Simulation summary

DFT (r2SCAN) gives S substituting for Co at the coincidence interface of Si-terminated CoSi2(111) with N-terminated WC-type TaN(0001) (one solute atom per 0.86 nm², matched at 7:12 surface cells, rotated by 10.9°, TaN strained by -2.2% and -2.2%) (remark: not checked against measurements; an idealized interface, with no sites tried inside the TaN; a lower structure may exist; the clean interface may be only metastable; the conductor would break within itself first; the fracture surfaces are metastable) a substitutional-solute segregation energy to the CoSi₂ fracture surface from bulk CoSi₂ (negative for favorable segregation) of -2.33 eV.